DFT results

[PBEsol (partly with r2SCAN force constants) + T-matrix and Boltzmann transport] wurtzite BeO [P63mc], La on Be's site, charge +1, no free-carrier scattering, 1e20 defects/cm³, averaged over directions (remark: the same calculation in r2SCAN missed its lab check on dopants that give free carriers; the defect's scattering is probably a little low): lattice thermal conductivity at 300 K with defect scattering from force-constant changes only = 140 W m-1 K-1